amorphous HfO₂ with 6.7 OH/nm², H2O adsorbed on a full inhibitor layer of ethanol (bound by EtOH + OH* → C2H5O* + H2O; 5.9 per nm²), 1.19 nm² surface unit cell by r²SCAN+rVV10 (remark: one patch of a glass that a learned potential made; the reference surface relaxed to a lower form) → shortest O–Hf distance between the molecule and the surface (O in the molecule, Hf in the surface) 2.37 Å, shortest H–O distance between the molecule and the surface (H in the molecule, O in the surface) 1.83 Å, net Bader charge of the adsorbed molecule 0.00 e